Relaxed structures from a DFT study of BCl3 adsorbed on bare Ru(10-10)

They can include metastable forms and reference structures, such as a clean host or a free molecule. Learned potentials proposed many of the starting structures, and made any amorphous part.

A slab (BCl3Ru64), relaxed in r2SCAN+rVV10 with the first 32 atoms held:
68
Lattice="10.788 0 0 -5.394 8.5036 0 0 0 29" pbc="T T F"
Ru 0 1.063 5
Ru 2.697 1.063 5
Ru 5.394 1.063 5
Ru 8.091 1.063 5
Ru -2.697 5.315 5
Ru 0 5.315 5
Ru 2.697 5.315 5
Ru 5.394 5.315 5
Ru -1.349 3.189 5.779
Ru 1.349 3.189 5.779
Ru 4.045 3.189 5.779
Ru 6.743 3.189 5.779
Ru -4.045 7.441 5.779
Ru -1.349 7.441 5.779
Ru 1.349 7.441 5.779
Ru 4.045 7.441 5.779
Ru 1.349 1.063 7.336
Ru 4.045 1.063 7.336
Ru 6.743 1.063 7.336
Ru 9.44 1.063 7.336
Ru -1.349 5.315 7.336
Ru 1.349 5.315 7.336
Ru 4.045 5.315 7.336
Ru 6.743 5.315 7.336
Ru 0 3.189 8.114
Ru 2.697 3.189 8.114
Ru 5.394 3.189 8.114
Ru 8.091 3.189 8.114
Ru -2.697 7.441 8.114
Ru 0 7.441 8.114
Ru 2.697 7.441 8.114
Ru 5.394 7.441 8.114
Ru 0 1.054 9.702
Ru 2.697 1.068 9.702
Ru 5.394 1.068 9.702
Ru 8.091 1.054 9.702
Ru -2.701 5.314 9.711
Ru 0.004 5.314 9.711
Ru 2.692 5.315 9.691
Ru 5.399 5.315 9.69
Ru -1.348 3.192 10.476
Ru 1.353 3.193 10.476
Ru 4.046 3.205 10.48
Ru 6.738 3.194 10.476
Ru -4.039 7.442 10.454
Ru -1.348 7.448 10.473
Ru 1.342 7.442 10.455
Ru 4.046 7.424 10.5
Ru 1.33 1.032 12.008
Ru 6.76 1.032 12.008
Ru 4.045 1.084 12.003
Ru 9.44 1.071 11.992
Ru -1.348 5.323 12.013
Ru 4.045 5.305 12.046
Ru 1.34 5.356 11.994
Ru 6.751 5.356 11.994
Ru -0.011 3.184 12.662
Ru 8.103 3.184 12.662
Ru -2.667 7.45 12.697
Ru -0.03 7.45 12.697
Ru 2.64 3.142 12.76
Ru 5.451 3.143 12.76
Ru 2.706 7.454 12.768
Ru 5.385 7.453 12.768
B 4.045 4.437 13.954
Cl 4.046 7.626 14.752
Cl 2.529 4.088 15.018
Cl 5.561 4.089 15.02

A slab (BCl3Ru64), relaxed in r2SCAN+rVV10 with the first 32 atoms held:
68
Lattice="10.788 0 0 -5.394 8.5036 0 0 0 29" pbc="T T F"
Ru 0 1.063 5
Ru 2.697 1.063 5
Ru 5.394 1.063 5
Ru 8.091 1.063 5
Ru -2.697 5.315 5
Ru 0 5.315 5
Ru 2.697 5.315 5
Ru 5.394 5.315 5
Ru -1.349 3.189 5.779
Ru 1.349 3.189 5.779
Ru 4.045 3.189 5.779
Ru 6.743 3.189 5.779
Ru -4.045 7.441 5.779
Ru -1.349 7.441 5.779
Ru 1.349 7.441 5.779
Ru 4.045 7.441 5.779
Ru 1.349 1.063 7.336
Ru 4.045 1.063 7.336
Ru 6.743 1.063 7.336
Ru 9.44 1.063 7.336
Ru -1.349 5.315 7.336
Ru 1.349 5.315 7.336
Ru 4.045 5.315 7.336
Ru 6.743 5.315 7.336
Ru 0 3.189 8.114
Ru 2.697 3.189 8.114
Ru 5.394 3.189 8.114
Ru 8.091 3.189 8.114
Ru -2.697 7.441 8.114
Ru 0 7.441 8.114
Ru 2.697 7.441 8.114
Ru 5.394 7.441 8.114
Ru -0.002 1.074 9.712
Ru 2.695 1.069 9.708
Ru 5.394 1.077 9.71
Ru 8.091 1.074 9.703
Ru -2.697 5.307 9.714
Ru -0.017 5.309 9.664
Ru 2.699 5.31 9.698
Ru 5.411 5.305 9.66
Ru -1.35 3.188 10.456
Ru 1.343 3.2 10.498
Ru 4.041 3.196 10.478
Ru 6.743 3.186 10.492
Ru -4.051 7.441 10.471
Ru -1.341 7.439 10.476
Ru 1.345 7.428 10.48
Ru 4.051 7.43 10.483
Ru 6.763 1.041 11.996
Ru 1.374 1.055 12.002
Ru 4.035 1.092 12.012
Ru 9.422 1.084 12.007
Ru -1.34 5.269 12.006
Ru 1.281 5.317 12.012
Ru 4.123 5.279 12.007
Ru 6.727 5.332 11.997
Ru -2.688 7.426 12.666
Ru 2.704 7.367 12.701
Ru -0.027 7.478 12.678
Ru 5.412 7.489 12.678
Ru 5.437 3.144 12.765
Ru 0 3.177 12.765
Ru 8.065 3.197 12.753
Ru 2.661 3.265 12.789
B 2.737 5.321 13.601
Cl 1.26 2.671 14.708
Cl 6.755 3.185 14.748
Cl 2.706 6.218 15.165

A slab (BCl3Ru64), relaxed in rev-vdW-DF2 with the first 32 atoms held:
68
Lattice="10.8452 0 0 -5.4226 8.5487 0 0 0 29.1537" pbc="T T F"
Ru 0 1.069 5.027
Ru 2.711 1.069 5.027
Ru 5.423 1.069 5.027
Ru 8.134 1.069 5.027
Ru -2.711 5.343 5.027
Ru 0 5.343 5.027
Ru 2.711 5.343 5.027
Ru 5.423 5.343 5.027
Ru -1.356 3.206 5.81
Ru 1.356 3.206 5.81
Ru 4.066 3.206 5.81
Ru 6.779 3.206 5.81
Ru -4.066 7.48 5.81
Ru -1.356 7.48 5.81
Ru 1.356 7.48 5.81
Ru 4.066 7.48 5.81
Ru 1.356 1.069 7.375
Ru 4.066 1.069 7.375
Ru 6.779 1.069 7.375
Ru 9.49 1.069 7.375
Ru -1.356 5.343 7.375
Ru 1.356 5.343 7.375
Ru 4.066 5.343 7.375
Ru 6.779 5.343 7.375
Ru 0 3.206 8.157
Ru 2.711 3.206 8.157
Ru 5.423 3.206 8.157
Ru 8.134 3.206 8.157
Ru -2.711 7.48 8.157
Ru 0 7.48 8.157
Ru 2.711 7.48 8.157
Ru 5.423 7.48 8.157
Ru 2.704 5.345 9.738
Ru 5.43 5.345 9.738
Ru 0.001 1.066 9.752
Ru 2.712 1.073 9.751
Ru 5.422 1.073 9.751
Ru 8.133 1.066 9.752
Ru -2.716 5.344 9.758
Ru 0.006 5.344 9.758
Ru -1.355 3.197 10.528
Ru 1.358 3.203 10.526
Ru 4.067 3.227 10.545
Ru 6.776 3.203 10.526
Ru -4.071 7.479 10.525
Ru -1.355 7.478 10.524
Ru 1.359 7.479 10.525
Ru 4.067 7.472 10.543
Ru 9.49 1.04 12.071
Ru 1.363 1.07 12.068
Ru 4.067 1.068 12.065
Ru 6.772 1.07 12.068
Ru -1.355 5.338 12.075
Ru 1.333 5.331 12.053
Ru 6.801 5.33 12.053
Ru 4.066 5.378 12.098
Ru -2.685 7.485 12.74
Ru -0.026 7.485 12.74
Ru -0.026 3.196 12.756
Ru 2.717 3.201 12.785
Ru 5.418 3.201 12.785
Ru 8.16 3.195 12.755
Ru 2.66 7.516 12.829
Ru 5.473 7.516 12.829
B 4.066 5.614 14.213
Cl 4.067 3.687 14.892
Cl 2.568 6.461 15.042
Cl 5.566 6.461 15.041

A slab (BCl3Ru64), relaxed in vdW-DF2 with the first 32 atoms held:
68
Lattice="11.1785 0 0 -5.5893 8.8114 0 0 0 30.0498" pbc="T T F"
Ru 0 1.101 5.181
Ru 2.795 1.101 5.181
Ru 5.589 1.101 5.181
Ru 8.384 1.101 5.181
Ru -2.795 5.507 5.181
Ru 0 5.507 5.181
Ru 2.795 5.507 5.181
Ru 5.589 5.507 5.181
Ru -1.398 3.304 5.988
Ru 1.398 3.304 5.988
Ru 4.191 3.304 5.988
Ru 6.987 3.304 5.988
Ru -4.191 7.71 5.988
Ru -1.398 7.71 5.988
Ru 1.398 7.71 5.988
Ru 4.191 7.71 5.988
Ru 1.398 1.101 7.602
Ru 4.191 1.101 7.602
Ru 6.987 1.101 7.602
Ru 9.782 1.101 7.602
Ru -1.398 5.507 7.602
Ru 1.398 5.507 7.602
Ru 4.191 5.507 7.602
Ru 6.987 5.507 7.602
Ru 0 3.304 8.408
Ru 2.795 3.304 8.408
Ru 5.589 3.304 8.408
Ru 8.384 3.304 8.408
Ru -2.795 7.71 8.408
Ru 0 7.71 8.408
Ru 2.795 7.71 8.408
Ru 5.589 7.71 8.408
Ru 2.797 1.108 10.05
Ru 5.587 1.108 10.05
Ru 2.79 5.513 10.042
Ru 5.593 5.513 10.042
Ru -0.001 1.099 10.052
Ru 8.384 1.099 10.052
Ru -2.801 5.507 10.057
Ru 0.008 5.507 10.057
Ru -1.397 3.295 10.848
Ru -4.196 7.71 10.844
Ru -1.397 7.707 10.843
Ru 1.4 7.71 10.844
Ru 1.405 3.302 10.852
Ru 4.192 3.338 10.876
Ru 6.979 3.302 10.852
Ru 4.192 7.694 10.879
Ru 1.402 1.099 12.442
Ru 4.192 1.104 12.438
Ru 6.983 1.099 12.442
Ru 1.374 5.496 12.425
Ru 7.01 5.495 12.425
Ru 9.782 1.072 12.45
Ru -1.397 5.501 12.453
Ru 4.191 5.551 12.533
Ru -0.026 3.298 13.143
Ru 8.41 3.297 13.142
Ru -2.761 7.719 13.127
Ru -0.034 7.719 13.127
Ru 2.784 3.285 13.171
Ru 5.601 3.285 13.171
Ru 2.728 7.758 13.222
Ru 5.656 7.758 13.222
B 4.191 5.718 14.73
Cl 4.193 3.856 15.461
Cl 2.672 6.631 15.529
Cl 5.712 6.631 15.528

A slab (BCl3Ru64), relaxed in rev-vdW-DF2 with the first 32 atoms held:
68
Lattice="10.8452 0 0 -5.4226 8.5487 0 0 0 29.1537" pbc="T T F"
Ru 0 1.069 5.027
Ru 2.711 1.069 5.027
Ru 5.423 1.069 5.027
Ru 8.134 1.069 5.027
Ru -2.711 5.343 5.027
Ru 0 5.343 5.027
Ru 2.711 5.343 5.027
Ru 5.423 5.343 5.027
Ru -1.356 3.206 5.81
Ru 1.356 3.206 5.81
Ru 4.066 3.206 5.81
Ru 6.779 3.206 5.81
Ru -4.066 7.48 5.81
Ru -1.356 7.48 5.81
Ru 1.356 7.48 5.81
Ru 4.066 7.48 5.81
Ru 1.356 1.069 7.375
Ru 4.066 1.069 7.375
Ru 6.779 1.069 7.375
Ru 9.49 1.069 7.375
Ru -1.356 5.343 7.375
Ru 1.356 5.343 7.375
Ru 4.066 5.343 7.375
Ru 6.779 5.343 7.375
Ru 0 3.206 8.157
Ru 2.711 3.206 8.157
Ru 5.423 3.206 8.157
Ru 8.134 3.206 8.157
Ru -2.711 7.48 8.157
Ru 0 7.48 8.157
Ru 2.711 7.48 8.157
Ru 5.423 7.48 8.157
Ru -0.017 5.336 9.713
Ru 2.713 5.338 9.746
Ru 5.439 5.333 9.709
Ru -0.002 1.08 9.758
Ru 2.71 1.075 9.754
Ru 5.423 1.081 9.757
Ru 8.134 1.079 9.75
Ru -2.711 5.335 9.76
Ru -1.357 3.205 10.511
Ru 4.063 3.213 10.532
Ru 6.779 3.203 10.545
Ru -4.072 7.48 10.518
Ru -1.348 7.478 10.525
Ru 1.352 7.468 10.53
Ru 4.072 7.47 10.533
Ru 1.349 3.217 10.55
Ru 6.798 1.045 12.055
Ru 1.381 1.057 12.059
Ru 4.056 1.095 12.071
Ru 9.473 1.089 12.066
Ru -1.347 5.3 12.066
Ru 1.291 5.348 12.073
Ru 4.141 5.31 12.067
Ru 6.764 5.363 12.056
Ru -2.701 7.466 12.732
Ru -0.028 7.515 12.744
Ru 5.441 7.525 12.744
Ru 0.001 3.193 12.828
Ru 5.464 3.164 12.827
Ru 8.109 3.213 12.817
Ru 2.677 3.281 12.848
Ru 2.719 7.408 12.764
B 2.75 5.349 13.673
Cl 1.269 2.716 14.778
Cl 6.79 3.207 14.812
Cl 2.729 6.16 15.28

A slab (BCl3Ru64), relaxed in vdW-DF2 with the first 32 atoms held:
68
Lattice="11.1785 0 0 -5.5893 8.8114 0 0 0 30.0498" pbc="T T F"
Ru 0 1.101 5.181
Ru 2.795 1.101 5.181
Ru 5.589 1.101 5.181
Ru 8.384 1.101 5.181
Ru -2.795 5.507 5.181
Ru 0 5.507 5.181
Ru 2.795 5.507 5.181
Ru 5.589 5.507 5.181
Ru -1.398 3.304 5.988
Ru 1.398 3.304 5.988
Ru 4.191 3.304 5.988
Ru 6.987 3.304 5.988
Ru -4.191 7.71 5.988
Ru -1.398 7.71 5.988
Ru 1.398 7.71 5.988
Ru 4.191 7.71 5.988
Ru 1.398 1.101 7.602
Ru 4.191 1.101 7.602
Ru 6.987 1.101 7.602
Ru 9.782 1.101 7.602
Ru -1.398 5.507 7.602
Ru 1.398 5.507 7.602
Ru 4.191 5.507 7.602
Ru 6.987 5.507 7.602
Ru 0 3.304 8.408
Ru 2.795 3.304 8.408
Ru 5.589 3.304 8.408
Ru 8.384 3.304 8.408
Ru -2.795 7.71 8.408
Ru 0 7.71 8.408
Ru 2.795 7.71 8.408
Ru 5.589 7.71 8.408
Ru -0.018 5.499 10.012
Ru 2.798 5.498 10.049
Ru 5.606 5.496 10.007
Ru -0.001 1.115 10.058
Ru 2.793 1.111 10.056
Ru 5.588 1.117 10.057
Ru 8.385 1.115 10.051
Ru -2.794 5.498 10.062
Ru -1.399 3.306 10.837
Ru -4.196 7.708 10.832
Ru -1.391 7.707 10.844
Ru 1.393 7.692 10.849
Ru 1.389 3.323 10.881
Ru 4.189 3.317 10.867
Ru 6.986 3.303 10.87
Ru 4.199 7.695 10.851
Ru 1.429 1.082 12.425
Ru 4.179 1.129 12.448
Ru 7.007 1.074 12.424
Ru 9.762 1.125 12.439
Ru -1.379 5.457 12.446
Ru 6.964 5.532 12.43
Ru 1.333 5.519 12.482
Ru 4.267 5.473 12.474
Ru 2.806 7.65 13.131
Ru -2.782 7.691 13.12
Ru -0.027 7.751 13.13
Ru 5.603 7.763 13.128
Ru -0.002 3.286 13.226
Ru 5.628 3.253 13.223
Ru 8.36 3.316 13.213
Ru 2.758 3.385 13.235
B 2.842 5.562 14.107
Cl 1.269 2.773 15.251
Cl 6.996 3.304 15.287
Cl 2.882 5.933 15.857
